Relaxed structures from a DFT study of the gas-phase ligand exchange CuCl + Si(CH3)3(N(CH3)2) → Cu(N(CH3)2) + SiCl(CH3)3

They can include metastable forms and fragments. Learned potentials proposed many of the starting structures.

The reactants' complex (5 C, 1 Cl, 1 Cu, 15 H, 1 N and 1 Si atoms, singlet), relaxed in ωB97X-D3(BJ):
24
pbc="F F F"
Cu -1.549 -0.887 1.538
Cl -2.87 -2.404 2.122
C 0.824 0.626 1.861
H 0.436 0.987 2.826
H 1.572 1.352 1.495
H 1.319 -0.339 2.032
N -0.284 0.467 0.9
C -0.967 1.761 0.706
H -1.804 1.647 0.004
H -1.37 2.122 1.664
H -0.272 2.525 0.311
Si 0.208 -0.324 -0.644
C 1.43 0.784 -1.524
H 2.332 0.97 -0.919
H 1.755 0.3 -2.459
H 0.989 1.756 -1.793
C -1.318 -0.564 -1.682
H -1.784 0.387 -1.981
H -2.072 -1.175 -1.161
H -1.035 -1.096 -2.606
C 0.992 -1.959 -0.224
H 1.2 -2.502 -1.161
H 0.32 -2.587 0.383
H 1.948 -1.849 0.311
